When spinel CdS4Y2 is calculated with hybrid DFT (HSE06), the theoretical energy gap is 2.11 eV.